{"formula": "orthorhombic Ni₃Mn₃SbAs₂", "sg": "Imm2, orthorhombic", "xc": "r2SCAN meta-GGA", "mass density [g cm⁻³]": 7.30, "decomposition energy (negative if stable) [meV per atom]": 16, "cohesive energy Ec [eV/atom]": 3.93, "DOS at EF [per eV per atom]": 0.29}